Calculated properties

AlGa7N5As3 (P3m1, #156), under biaxial strain of -4.5% in the (0001) plane
functional: r2SCAN
volume: 14.0 Å³ per atom

Cu2HfP2 (P-3m1)
functional: HSE03
volume: 15.5 Å³ per atom